{"compound": "YGa₁₂", "space_group": "No. 225", "method": "OFR2", "heat of formation [eV/atom]": 0.03}
{"compound": "ReZr₂S₂Se₄", "space_group": "No. 156", "method": "SevenNet-l3i5 (machine-learned potential)", "remark": "doubtful: it includes the strain energy of another functional's geometry", "heat of formation [eV/atom]": -0.82}
{"compound": "Ag4Ru5", "space_group": "I4/mmm", "method": "PET-OMat-S (machine-learned potential)", "heat of formation [eV/atom]": 0.19}
{"compound": "Ag₂NiAu₉", "space_group": "No. 12", "method": "hybrid DFT (HSE06)", "remark": "doubtful: it includes the strain energy of another functional's geometry", "heat of formation [eV/atom]": 0.03}
{"compound": "Zn₂As₂O₇", "space_group": "No. 2", "method": "DFT (LDA)", "remark": "doubtful: it includes the strain energy of another functional's geometry", "heat of formation [eV/atom]": -1.53}
{"compound": "Ta₃VC₂P₂", "space_group": "No. 164", "method": "MS-PBEl", "remark": "doubtful: it includes the strain energy of another functional's geometry", "heat of formation [eV/atom]": -0.70}
{"compound": "Hf2ZrSiO8", "space_group": "P-42m", "method": "vdW-DF-cx", "remark": "doubtful: it includes the strain energy of another functional's geometry", "heat of formation [eV/atom]": -3.48}
{"compound": "Nb₂WCo₄Cu", "space_group": "No. 47", "method": "PET-OMat-S (machine-learned potential)", "heat of formation [eV/atom]": 0.02}
{"compound": "SbN₂F₅", "space_group": "No. 71", "method": "PET-MAD-S 1.6+D3(BJ) (machine-learned potential)", "heat of formation [eV/atom]": -1.80}
{"compound": "Sr₂RhFeSi₂", "space_group": "No. 115", "method": "SevenNet-0 (machine-learned potential)", "remark": "doubtful: it relaxed to a cell whose proportions differ from the given one's by over 8%", "heat of formation [eV/atom]": -0.58}
{"compound": "Cr₅Mo₂", "space_group": "No. 139", "method": "PET-OMat-S (machine-learned potential)", "heat of formation [eV/atom]": 0.08}
{"compound": "NiTl₂F₆", "space_group": "No. 164", "method": "DFT (PBEsol)", "heat of formation [eV/atom]": -1.70}
{"compound": "NiGe", "space_group": "No. 12", "method": "DFT (r2SCAN)", "heat of formation [eV/atom]": -0.14}
{"compound": "MgNiGa", "space_group": "No. 107", "method": "PET-OMat-S (machine-learned potential)", "heat of formation [eV/atom]": -0.27}
{"compound": "InGa2AuP4", "space_group": "P-42m", "method": "PET-OMat-S (machine-learned potential)", "heat of formation [eV/atom]": -0.15}
{"compound": "Hf₆C₂B", "space_group": "No. 162", "system": "P3̄1m configuration, 33% heteroatomic pairs", "method": "SevenNet-0 (machine-learned potential)", "heat of formation [eV/atom]": -0.60}
{"compound": "Ga₄Al₃P₄As₃", "space_group": "No. 44", "method": "PET-OMat-S (machine-learned potential)", "heat of formation [eV/atom]": -0.46}
{"compound": "YScN2", "space_group": "C2/m", "method": "DFT (PBEsol)", "heat of formation [eV/atom]": -1.93}
{"compound": "YAg₃Al₂", "space_group": "No. 65", "method": "DFT (PBEsol)", "heat of formation [eV/atom]": -0.35}
{"compound": "V₆CrRu", "space_group": "No. 123", "method": "DFT (r2SCAN)", "heat of formation [eV/atom]": -0.16}
{"compound": "Ge2Te", "space_group": "Cmcm", "method": "hybrid DFT (HSE06)", "remark": "doubtful: it includes the strain energy of another functional's geometry", "heat of formation [eV/atom]": 0.00}
{"compound": "LiGeBiTe₃", "space_group": "No. 156", "method": "DFT (LDA)", "heat of formation [eV/atom]": -0.37}
{"compound": "Sc3Pb7", "space_group": "Cmmm", "method": "PET-OMat-S (machine-learned potential)", "heat of formation [eV/atom]": -0.20}
{"compound": "Pd₂CuSn", "space_group": "No. 47", "method": "DFT (r2SCAN)", "heat of formation [eV/atom]": -0.32}